Calculations on tetragonal Y3CSb (P4/mbm) with r2SCAN yield an avg. Bader charge (Y) of 1.54 e, an avg. Bader charge (C) of -2.39 e and an avg. Bader charge (Sb) of -2.21 e.
Calculations on PdV2S4 (P-1) with r2SCAN yield an average Bader volume of Pd of 16.4 Å3, an average Bader volume of V of 9.3 Å3 and an average Bader volume of S of 21.5 Å3.
With r2SCAN+U, we obtain for cubic yttrium aluminum chromium oxide (Y3Al3Cr2O12) (Ia-3d) a local magnetic moment on Cr of 2.47 Bohr magnetons.
Calculations on tetragonal nickel iridium silicide (Ni5Ir4Si4) (I4/m) with r2SCAN yield an imaginary part of the interband dielectric function at 0.5 eV of 68, an imaginary part of the interband dielectric function at 0.75 eV of 50, an imaginary part of the interband dielectric function at 1 eV of 38, an imaginary part of the interband dielectric function at 1.25 eV of 33, an imaginary part of the interband dielectric function at 1.5 eV of 31 and an imaginary part of the interband dielectric function at 2 eV of 21.